Ti2AlN (P63/mmc), Co migration by the vacancy mechanism, on Al's site, paired with a vacancy of Al by RPBE on r2SCAN geometries (remark: the same calculation in r2SCAN missed its lab check) => E_a for diffusion at constant c_v 0.79 eV
bare TiN(100) slab, reaction MoCl5 → MoCl4* + Cl* at a full inhibitor layer of butyltrihydroxysilane (bound by Si(nBu)(OH)3 → SiC4H11O3* + ½ H2; 5.6 per nm²), less one molecule per cell,, simulation cell cross-section 1.78 nm² by r2SCAN+rVV10 (remark: an unconfirmed saddle) => d_TS(Mo–Cl), reacting atoms 3.24 angstrom, d_TS(Cl–Ti), reacting atoms 3.52 angstrom
charge-compensated W-doped polar orthorhombic Hf0.5Zr0.5O2 (Pca2_1) with W on 6.25% and vacancies on 3.12% of the cation sites, fully relaxed, single Zr15Hf14W2O64 SQS by LDA (remark: not checked against measurements) => cell length a 5.197 angstrom, lattice parameter b 4.976 angstrom, lattice constant c 5.000 angstrom
gas-phase abstraction Pt(CH3)3Cp + H → Pt(CH2)(CH3)2Cp + H2 by ωB97X-D3(BJ) => partial atomic charge (Hirshfeld) on Pt in product 1 0.50 e, d(H–H) of the new bond in the second product 0.76 angstrom, order of the new H–H bond in the second reaction product from Mayer analysis 1.00
bare Cu(111) versus methylated amorphous SiO2 (a model of SiOCH), with 2.8 Si-CH3 and 1.4 OH per nm², initial uptake of bis(cyclopentadienyl)cobalt after the inhibitor (dimethylamino)trimethylsilane (100 Pa; a layer with a one-molecule gap in each cell wherever it stays, which leaves SiOCH with none), precursor supplied at 10 Pa by transition-state theory on rev-vdW-DF2//r2SCAN+rVV10 (no better than guessing on published processes) (remark: this method missed its lab check on sticking probabilities; first steps on ideal surfaces, not a film's selectivity; one patch of a glass that a learned potential made; the slab may have a lower form; this approach missed its lab check on selectivity; uptake on Cu(111) may be too high) => log10 of the uptake rate ratio of Cu(111) to SiOCH at 150 °C 10.5, log10 of the uptake rate ratio of Cu(111) to SiOCH at 250 °C 7.4, log10 of the uptake rate ratio of Cu(111) to SiOCH at 350 °C 5.4
wurtzite AlN co-doped with Mg (8.33% of cation sites) and Ti (8.33% of cation sites), (0001) film, -3% biaxial strain, Al40Mg4Ti4N48 SQS cell, homogeneous polarization switching via the h-BN-like structure by r²SCAN (remark: not checked against measurements) => barrier height for polarization switching 568.4 meV per formula unit, energy offset of the reversed-polarization state from the starting state, without dopant migration 5.7 meV per formula unit, spontaneous polarisation along c, taken as half the switched charge 144.2 μC cm⁻²
pristine Ru(0001), reaction Ti(NMe2)4 → Ti(NMe2)3* + NMe2* (Ti(NMe2)4 = tetrakis(dimethylamido)titanium) at a full inhibitor layer of (dimethylamino)trimethylsilane (bound by SiMe3(NMe2) → SiC5H14N* + ½ H2; 1.9 per nm²), simulation cell cross-section 1.57 nm² by optB88-vdW//r2SCAN+rVV10 (remark: not checked against measurements; the inhibitors move aside, over an unknown barrier; the top may be a constrained point on the way into the layer) => energy of the transition state with respect to the separated reactants 0.13 eV, ΔE‡ shift of the TS level by the inhibitor (inhibited − uninhibited, best site on each) 2.41 eV
H-terminated Si(100)-(2×1), one H per dimer atom, etch step H2O2(g) → H2O (near the surface, with no covalent bond to it) + O (on its neighbour Ge and a further Si), with the surface's Ge-Si parted (the first reaction of H2O2 near the Si-Ge back bond of (*Ge)(*Si)(*SiH)SiH; Ge in place of one of the site's Si neighbours), 1.18 nm^2 surface supercell by r2SCAN+rVV10 => r‡(O-O), bond cleaved in the reaction 1.71 angstrom, lower limit of the imaginary vibrational frequency at the transition state 425 cm⁻¹
gaseous InMe2(OiPr), name: isopropoxodimethylindium by B2GP-PLYP-D3(BJ)//ωB97X-D3(BJ) (remark: not checked against measurements) => IP_vert 9.02 eV, adiabatic IP 8.19 eV, EA_ad 0.50 eV, VDE (anion) 1.36 eV
wurtzite GaN with Mg on 4.17% of the cation sites and Nb on 2.08% of the cation sites, stress-free, one quasi-random Ga45Mg2NbN48 cell by HSE06 (remark: not checked against measurements) => ε_⊥^S (static, E ⊥ c) 9.55, static dielectric constant parallel to c at constant strain, ε_∥^S 10.78
gaseous CrOF3, name: trifluorooxochromium by CCSD(T)//ωB97X-D3(BJ) (remark: not checked against measurements; a large triples correction; spin-contaminated) => VDE (anion) 4.58 eV
3R-type bilayer BN with stacking sequence Ab-Bc, biaxial strain of +1%, stacking sequence read from the bottom up, capital letters denote anions by HSE06 on r2SCAN+rVV10 geometries (remark: not checked against measurements) => VBM energy at K with the top-side vacuum level set to zero -6.547 eV, proportion of the valence-band-edge state localised in layer 1 from the bottom 100 %, proportion of the valence-band-edge state localised in layer 2 from the bottom 0.00 %, CB edge position (M point) vs. top vacuum level -0.787 eV, projected weight of the lowest-energy conduction band state on layer 1 from the bottom 39 %, projected weight of the lowest-energy conduction band state on layer 2 from the bottom 61 %
neutral La atom interacting with a neutral Lu atom in vacuum, state: lowest found, energy reference: free atoms by scalar-relativistic PBE0 (remark: not checked against measurements) => interaction energy at a separation of 1.5 Å 35.40 eV, interaction energy at a separation of 1.6 Å 23.36 eV, interaction energy at a separation of 1.8 Å 9.858 eV, interaction energy at a separation of 2 Å 3.260 eV, interaction energy at a separation of 2.2 Å 0.266 eV, interaction energy at a separation of 2.4 Å -0.953 eV
Pca2₁ ZrO2 with Ce on 12.5% of the cation sites, clustered on neighbouring sites, uniform switching with interconversion of polar and spacer layers, Zr28Ce4O64 supercell, no external stress by r2SCAN+rVV10 => average volume per cation in the transition-state structure 34.83 Å3, calculated E_gap (at the transition state) 2.50 eV
neutral In atom interacting with a neutral Ta atom in vacuum, state: lowest found, energy reference: free atoms by scalar-relativistic LDA (remark: not checked against measurements) => interaction energy at a separation of 0.9 Å 422.2 eV, interaction energy at a separation of 1 Å 264.0 eV
bare Co(0001) surface, surface Co atom (bonded to H and 9 Co; level with the adsorbate-free surface's top heavy atom; one of 2 alike) beside reacted SiH(NMe2)3 (split into C6H18N3Si (on Co) and H (on Co)), coverage 1.19 × 10¹⁴ cm⁻² by r2SCAN ΔSCF on r2SCAN+rVV10 geometries (remark: its lab check passed, but had no case like this; other products may be lower; about the mean of a spin-split line) => Co 2p3/2 core-level shift with respect to the substrate line -0.05 eV, Co 2p3/2 BE shift from the substrate line (initial-state part only) -0.06 eV, final-state term of ΔE_B(Co 2p3/2) relative to the substrate peak 0.01 eV
Si-site vacancy near SiO2 on Si(001), model #3, 2.0 Å past interface 2 into silicon, position bonded to 4 Si, electron chemical potential at the Si VBM, atomic chemical potential from Si by HSE06 (remark: one site in one model; not checked against measurements) => E_form(q = +1) 3.79 eV
gas-phase dissociative electron attachment e⁻ + Hguan → (CH3)2NC(NH)NCH(CH3)2⁻ + iPr, parent molecule: N,N'-diisopropyl-N'',N''-dimethylguanidine by r2SCAN-D4//ωB97X-D3(BJ) (remark: not checked against measurements) => 0 K thermochemical threshold energy 0.96 eV
ScPt2Sn (Fm-3m, no. 225), relaxed using the r2SCAN functional by r2SCAN + SOC + Boltzmann transport with a constant relaxation time (remark: the same calculation in r2SCAN missed its lab check on Hall coefficients for a constant mean free path; the lattice has imaginary phonons at 295 K in one or more functionals) => low-field Hall coefficient R_0 at T = 295 K 0.776 ×10⁻¹⁰ m³/C
a-InGaZnO (In:Ga:Zn = 1:1:2) with one O atom replaced by N, charge q = -1, nitride species, bond distances in Å: N-Ga 1.85, N-Zn 1.87, N-Zn 1.92, N-Zn 1.94 by r²SCAN (remark: a learned potential made the glass) => harmonic frequency of the defect's highest localized mode with the host clamped 694 cm⁻¹, Bader charge of that N -1.56 e
one Hf atom replacing one Si atom 0.5 Å under the Si-terminated (112) face of WSi2 in its tetragonal form by rev-vdW-DF2 (remark: this method missed its lab check on pure metals) => formation energy of substitutional Hf on the Si site (referenced to the elemental solids) 0.09 eV, energy of segregation from the corresponding site 4.4 Å deep to this site (negative if favorable) -1.08 eV
gaseous AlMe(iPr), name: isopropyl(methyl)aluminium by B2GP-PLYP-D3(BJ)//ωB97X-D3(BJ) (remark: not checked against measurements) => IP_vert 6.77 eV, VEA 0.59 eV, EA_ad 0.89 eV, VDE (anion) 1.11 eV
HfCl4 adsorbed on fluorinated bixbyite Y2O3(111) with 3.1 bridging F per nm², non-dissociative adsorption, θ = 0.52 nm⁻² by rev-vdW-DF2//r2SCAN+rVV10 (remark: not checked against measurements; partly dissociated, with a bond stretched by over 18%) => E_ads (negative for stable adsorption) -2.62 eV
CF/α-Al2O3(0001) adsorption system, fluorinated surface with 15.3 bridging fluorine atoms/nm², coverage 0.73 per nm², reacted: CF2 (with F from the surface, on Al) by ωB97M-V//r2SCAN+rVV10 (remark: not checked against measurements; other products may be lower) => reactive adsorption energy from the gas (negative if exothermic) 0.10 eV
WO(C2H4)F3/W(110) by rev-vdW-DF2 => net atoms-in-molecules (AIM) charge of the adsorbate -1.89 e, ΔΦ upon adsorption (1 adsorbate per 1.14 nm²) 0.42 eV, highest harmonic wavenumber of the adsorbate 2995 cm⁻¹
neutral Ta atom interacting with a neutral Ir atom in vacuum, lowest electronic state found, head-on collision, vs. center-of-mass energy by scalar-relativistic PBE0 (remark: not checked against measurements) => distance of closest approach at 300 eV 0.984 angstrom, distance of closest approach at 1000 eV 0.761 angstrom, distance of closest approach at 3000 eV 0.580 angstrom
bare Rh(111) surface, Si atom (in C4H13NSi2; bonded to N and 3 C) of reacted SiMe3(NHSiMe3) (split into C4H13NSi2 (on Rh) and 2 × CH3 (on Rh)), coverage 1.01 × 10¹⁴ cm⁻² by r2SCAN ΔSCF on r2SCAN+rVV10 geometries (remark: not checked against measurements; other products may be lower) => initial-state part of the Si 2p3/2 shift (relative to Si bonded to N and 3 C in gaseous SiMe3(NHSiMe3), after adding the adsorbate-free surface's work function) 1.89 eV
aqueous [Ba(C6H5O7)(H2O)5]⁻, distorted dodecahedral, singlet, ligand bound by 1 alcohol OH and 2 carboxyl O, protonated at coordinated alcohol O; ligand, in any protonation state: citrate by B3LYP-D4/C-PCM with no outer waters => highest ν_harm 3848 cm⁻¹
w-Ga0.75Sc0.25N:Al with Al at 16.7% of cation sites, fully relaxed, single Ga28Sc12Al8N48 SQS by r2SCAN+rVV10 (remark: this method missed its lab check) => high-frequency dielectric constant perpendicular to the c axis 5.46, ε∞ (E ∥ c) 5.62
RuAl (CsCl structure) Σ3 (112)[1-10] STGB containing Mg substituted for Ru, 4.59 at/nm² of solute by LAK + Landauer transport (remark: the same calculation in r2SCAN missed its lab check on pure metals' clean boundaries; the solute changed the boundary's structure; may not be converged) => solute contribution to the specific grain boundary resistance 1.12 fΩ m², Sharvin-corrected specific resistance 1.82 fΩ m², 1 − T̄ (T̄ = mean electron transmission probability) 71.3 %, Landauer conductance divided by cross-sectional area 0.3915 ×10¹⁵ S/m²
Y5Al3C4 (P4/mbm), r2SCAN structure by LAK => ballistic conductance per unit area across the (001) plane 0.254 ×10¹⁵ S/m², ballistic conductance per unit area across the (100) plane 0.189 ×10¹⁵ S/m², ballistic conductance per unit area across the (110) plane 0.200 ×10¹⁵ S/m², ballistic conductance per unit area across the (101) plane 0.252 ×10¹⁵ S/m², ballistic conductance per unit area across the (111) plane 0.250 ×10¹⁵ S/m²
wurtzite AlN co-doped with Be (4.17% of cation sites) and Zr (4.17% of cation sites), unstressed single-domain crystal, disorder represented by a single Al44Be2Zr2N48 quasirandom cell by r2SCAN+rVV10 (remark: not checked against measurements) => elastic constant C11 385 GPa, elastic constant C12 140 GPa, elastic constant C13 114 GPa, elastic constant C33 353 GPa, elastic constant C44 116 GPa